orthorhombic ordered Zn0.25Cd0.75S0.25Se0.5Te0.25 (space group Amm2, No. 38) was studied in r2SCAN meta-GGA, where its incompressibility equals 51 GPa.